{"compound": "C17H10F5FeNO", "space_group": "P21", "method": "r²SCAN+rVV10", "electron effective mass m_e* along the b direction [m_e]": 1.9}
{"compound": "KAg2PSe4", "space_group": "I-42m", "method": "r²SCAN+rVV10", "in-plane (ab) electron effective mass [m_e]": 0.17, "electron effective mass along c [m_e]": 0.26}
{"compound": "As3 Cu2 Mg3 O12", "space_group": "C2/c", "method": "DFT-r2SCAN", "electron effective mass m_e* along the b direction [m_e]": 24, "effective electron mass at 6° to the a direction [m_e]": 25}
{"compound": "Cu2 Ni1 O2", "space_group": "C2/c", "method": "DFT-r2SCAN", "effective electron mass at 23° to the a direction [m_e]": 0.66, "electron m* at 23° relative to the a–b plane normal [m_e]": 2.2, "electron effective mass m_e* along the b direction [m_e]": 11}
{"compound": "Ba3 O9 Sc2 W1", "space_group": "P-3m1", "method": "DFT-r2SCAN", "in-plane (ab) electron effective mass [m_e]": 1.0, "electron effective mass along c [m_e]": 1.3}
{"compound": "HoFeO3 perovskite", "method": "r²SCAN+U", "effective mass of electrons along the crystallographic a axis [m_e]": 2.2, "electron effective mass along c [m_e]": 5.2, "electron effective mass m_e* along the b direction [m_e]": 7.0}
{"compound": "Na2 Nb1 Se4 Tl1", "space_group": "Fmm2", "method": "r²SCAN+rVV10", "electron effective mass along c [m_e]": 0.78, "electron effective mass m_e* along the b direction [m_e]": 1.1, "effective mass of electrons along the crystallographic a axis [m_e]": 2.0}
{"compound": "Li1 Ni1 O2", "space_group": "C2/m", "method": "r²SCAN+U", "m_e* at 4° from [101] [m_e]": 1.6, "electron effective mass m_e* along the b direction [m_e]": 2.1, "m_e* at 4° from [10−1] [m_e]": 8.8}